DFT results

GGA-PBEsol gives chalcopyrite cadmium tin arsenide (I-42d) a unit-cell parameter a of 6.109 Å and a lattice constant c of 11.988 Å. Experiment gives it a = 6.093, c = 11.936 Å (chalcopyrite, 300 K).